1. Zn<sub>2</sub>Hg<sub>2</sub>CdS<sub>5</sub> [R3m], Al<sub>Cd</sub> center, 1-in-4 replacement: DFT-PBEsol substitution energy -0.5 eV
2. 1T-TiS<sub>2</sub> [P-3m1], Se<sub>S</sub> center, 1-in-18 replacement: r2SCAN+D3(BJ) substitution energy 0.4 eV
3. InCdSbSe [R3m], Ga<sub>Cd</sub> center, 1-in-7 replacement: mBEEF (remark: doubtful: it includes the strain energy of another functional's geometry) substitution energy 1.0 eV
4. Ni<sub>5</sub>Pt<sub>4</sub>Fe<sub>4</sub> [P-1], Ga<sub>Ni</sub> center (next to 4 Fe and 8 Ni), 1-in-10 replacement: hybrid DFT (HSE06) (remark: doubtful: it includes the strain energy of another functional's geometry) substitution energy 0.5 eV
5. orthorhombic SnS [Pnma], As<sub>S</sub> center, 1-in-16 replacement: hybrid DFT (HSE06) (remark: doubtful: it includes the strain energy of another functional's geometry) substitution energy 1.6 eV
6. Rh<sub>5</sub>FeSc<sub>2</sub>B<sub>2</sub> [P4/mbm], Zr<sub>Sc</sub> center, 1-in-8 replacement: DFT (r2SCAN) substitution energy 0.4 eV
7. HfSn3S2Se6 [P2/m], P substituting for S, 1 in 4: MS-B86bl (remark: doubtful: it includes the strain energy of another functional's geometry) substitution energy 1.9 eV
8. ZnNiPd<sub>2</sub> [Fm-3m], Ag<sub>Pd</sub> center, 1-in-16 replacement: DFT (r2SCAN) (remark: doubtful: the cells may be in different spin or electronic states, so their differences needn't come from the stated change) substitution energy 0.6 eV
9. Hg<sub>4</sub>S<sub>2</sub>SeTe [Pmm2], Cl<sub>Se</sub> center, 1-in-4 replacement: DFT (r2SCAN) substitution energy -0.3 eV
10. Cd<sub>2</sub>RaSb<sub>2</sub> [P-3m1], Ag<sub>Cd</sub> center, 1-in-12 replacement: r2SCAN+SOC (remark: doubtful: it includes the strain energy of another functional's geometry) substitution energy 0.8 eV
11. In3GaSe2S2 [Pm], P substituting for S (site 1 of 4), 1 in 8: DFT (LDA) (remark: doubtful: it includes the strain energy of another functional's geometry) substitution energy 1.8 eV
12. In<sub>6</sub>P<sub>2</sub>As<sub>3</sub>Sb [C2], Se<sub>P</sub> center (site 1 of 2), 1-in-6 replacement: PET-MAD-S 1.6 (machine-learned potential) substitution energy -0.6 eV
13. Al<sub>4</sub>Cu<sub>2</sub>Co [C2/m], Ag<sub>Cu</sub> center, 1-in-10 replacement: DFT (r2SCAN) substitution energy 0.5 eV
14. Zn<sub>2</sub>CuPd<sub>9</sub> [P4/mmm], Ga<sub>Zn</sub> center, 1-in-8 replacement: hybrid DFT (HSE06) substitution energy -0.7 eV
15. Sr2PtZn7 [C222], Al substituting for Zn (site 4 of 5), 1 in 21: hybrid DFT (HSE06) (remark: doubtful) substitution energy 0.0 eV
16. In<sub>3</sub>CuPd<sub>12</sub> [P4/mmm], Cd<sub>In</sub> center (site 1 of 2), 1-in-6 replacement: PET-MAD-S 1.6 (machine-learned potential) substitution energy 0.7 eV
17. ZnIrY [Cmcm], Co<sub>Ir</sub> center, 1-in-12 replacement: DFT (r2SCAN) substitution energy 1.8 eV
18. Mo<sub>2</sub>MgSi<sub>2</sub> [P4/mbm], Ta<sub>Mo</sub> center, 1-in-12 replacement: DFT (r2SCAN) substitution energy 0.1 eV
19. alpha-WO<sub>3</sub> [P4/ncc], Au<sub>W</sub> center, 1-in-8 replacement: r2SCAN+rVV10 substitution energy 13.0 eV
20. MgO<sub>8</sub>Cl<sub>2</sub> [P2<sub>1</sub>/c], N<sub>O</sub> center (site 4 of 4), 1-in-32 replacement: r2SCAN+rVV10 substitution energy 4.5 eV
21. Al<sub>5</sub>In<sub>3</sub>PAs<sub>7</sub> [Cm], Zn<sub>Al</sub> center (site 2 of 5), 1-in-15 replacement: DFT (r2SCAN) substitution energy 1.2 eV
22. TiSe<sub>2</sub>O<sub>6</sub> [R3], Bi<sub>Ti</sub> center, 1-in-4 replacement: r2SCAN+D3(BJ) substitution energy 6.7 eV
23. LaScRhSi2 [I-4m2], Sn substituting for Si, 1 in 10: r2SCAN+SOC substitution energy 0.6 eV
24. Ra2YOsO6 [Fm-3m], Ba substituting for Ra, 1 in 8: r2SCAN+D3(BJ)-ATM (remark: not the ground state) substitution energy -0.3 eV
25. CrHfSi [Pnma], Y<sub>Hf</sub> center, 1-in-8 replacement: DFT-PBEsol substitution energy 1.0 eV
26. CoTa<sub>2</sub> [I4/mcm], W<sub>Ta</sub> center, 1-in-16 replacement: PET-OMAD-S (machine-learned potential) substitution energy 0.4 eV
27. Cu2ZnSnS4 [P-42c], Ge substituting for Sn, 1 in 4: hybrid DFT (HSE06) substitution energy 0.1 eV
28. Al<sub>2</sub>Cu<sub>9</sub>Ge [P4/mmm], In<sub>Ge</sub> center, 1-in-4 replacement: DFT-PBEsol substitution energy 0.3 eV
29. PdMg<sub>2</sub>O<sub>4</sub> [Imma], Ca<sub>Mg</sub> center (6-fold site), 1-in-16 replacement: DFT (r2SCAN) (remark: doubtful) substitution energy 0.3 eV
30. In2Ga2Al3N7 [Cm], B substituting for Al (site 3 of 3), 1 in 6: rev-vdW-DF2 (remark: doubtful: it includes the strain energy of another functional's geometry) substitution energy 2.6 eV
31. PtTi<sub>3</sub>C<sub>2</sub> [P6<sub>3</sub>/mmc], Si<sub>C</sub> center, 1-in-16 replacement: PET-OMat-S (machine-learned potential) substitution energy 3.6 eV
32. In<sub>4</sub>Ag<sub>6</sub>Sr [P3], Tl<sub>In</sub> center (11-fold site), 1-in-12 replacement: hybrid DFT (HSE06) substitution energy 0.4 eV